compound; space group; system; lab value; method; remark; result
PbSiGe2; P3m1, No. 156; (11-20) in-plane biaxial strain of -1%; -; MACE-MPA-0 (machine-learned potential); -; "energy relative to the unstrained cell 1.619 meV/atom; mean in-plane stress, positive in tension -0.988 GPa"
CdHgCl2Br2; P21/m, No. 11; ordered, space group P21/m, 67% unlike pairs; -; PBE+D3(BJ); -; volume 27.7 Å³ per atom
TiSe2; -; freestanding sheet; -; WC; doubtful; density of states within about 0.2 eV of the Fermi level 0.255 states/eV per atom
WMoO6; P4cc, No. 103; (001) in-plane biaxial strain of -1.5%; -; mBJ; -; hole mass (harmonic mean over directions) 1.355 m_e
Al2SeS; P-6m2, No. 187; constrained to the Ga2SeS lattice; -; HSE06@PBE; -; theoretical smallest direct gap 2.928 eV
LaPtAl3; I4mm; -; -; GGA-PBE; -; "density of states within about 0.2 eV of the Fermi level 0.504 states/eV per atom; shear modulus (Hill average) 43.90 GPa; Young's modulus (Hill average) 113.6 GPa; elastic constant C11 144.7 GPa; elastic constant C12 49.77 GPa; elastic constant C13 72.69 GPa"
GaS; -; freestanding sheet, under an in-plane biaxial strain of +4.5%; -; PBE0@PBE; -; ionization potential 6.92 eV
Ti3Ta2Nb2N7; R3m, No. 160; P = 12 GPa; -; rSCAN; -; volume 9.8 Å³ per atom
Ba2Ni5Ge4; C2/m, No. 12; (010) in-plane biaxial strain of +0.8%; -; GGA-PBEsol; -; volume 18.8 Å³ per atom
3C-SiC; F-43m; -; formation enthalpy = -65.3 kJ/mol (cubic, beta, 298.15 K); GGA-PBEsol; doubtful: it includes the strain energy of another functional's geometry; energy of formation -0.27 eV per atom
B2NAs; R3m, No. 160; -; -; GGA-PBEsol; -; energy of formation 0.07 eV per atom
RuRhNiAl; F-43m, No. 216; -; -; GGA-PBEsol; -; "elastic constant C44 162.4 GPa; largest spin moment on one atom 0.238 μB; Drude plasma energy (mean over directions) 4.200 eV; resistivity times mean free path, ρλ (mean over directions) 7.741 10⁻¹⁶ Ω m²; Poisson's ratio (Hill average) 0.319; longitudinal speed of sound in a polycrystal 6.033 km/s"